With r2SCAN + T-matrix and Boltzmann transport, we obtain for a substitutional Ca impurity (Ca_C) in carbon (Fd-3m, #227) (uncharged defects, concentration 1×10^20 cm^-3) (remark: this method missed its lab check; rough, as its electronic state depends on the k-points; sensitive to a small gap between the defect's levels) an average phonon-defect scattering rate at 4 THz of 1.9 ns⁻¹, an average phonon-defect scattering rate at 6 THz of 240 ns⁻¹, an average phonon-defect scattering rate at 8 THz of 280 ns⁻¹, an average phonon-defect scattering rate at 12 THz of 140 ns⁻¹, an average phonon-defect scattering rate at 16 THz of 160 ns⁻¹ and an average phonon-defect scattering rate at 24 THz of 150 ns⁻¹.
Calculations on gaseous GaMe(NH3) (name: ammine(methyl)gallium) with binary-encounter-Bethe (BEB) theory on G0W0 levels//ωB97X-D3(BJ) (remark: not checked against measurements) yield an electron-impact TICS at 50 eV of 10.6 Å², an electron-impact TICS at 70 eV of 11.0 Å², an electron-impact TICS at 100 eV of 10.5 Å², an electron-impact TICS at 200 eV of 8.35 Å², an electron-impact TICS at 500 eV of 5.06 Å² and an electron-impact TICS at 1000 eV of 3.16 Å².
With DFT-r2SCAN, we obtain for an In atom (with a share of the trapped electrons; neighbours O at 2.17, 2.21, 2.23 and 2.28 Å; nearest metal In at 2.85 Å; 1.71 Å from the defect) at an O vacancy (charge 0; the missing O was bonded to 3 In and 1 Ga; nearest metals In at 1.7 Å, In at 2.3 Å, Ga at 2.5 Å, Ga at 2.8 Å and In at 2.8 Å) in non-crystalline In–Ga–Zn oxide with [In]:[Ga]:[Zn] = 2:3:1 (remark: not checked against measurements; a learned potential made the glass; with the core hole its sign may differ) an In 1s BE shift (initial state only) vs. mean In BE of the defect-free film of 0.29 eV and an In 1s binding energy shift without final-state effects, relative to the same atom in the absence of the defect of 0.20 eV.
With DFT-r2SCAN, we obtain for an O atom (bonded to 1 In, 1 Ga and 1 Zn; to 2 In, 1 Ga and 1 Zn without the defect; 1.79 Å from the defect) at an O vacancy (charge +2; the missing O was bonded to 3 In and 1 Ga; nearest metals Ga at 2.3 Å, In at 2.6 Å, In at 2.6 Å, In at 2.6 Å and Zn at 2.7 Å) in amorphous In-Ga-Zn oxide (In:Ga:Zn = 4:1:1) (remark: such values missed their lab check; a learned potential made the glass) a ¹⁷O C_Q of -3.37 MHz and a quadrupolar asymmetry of 0.55.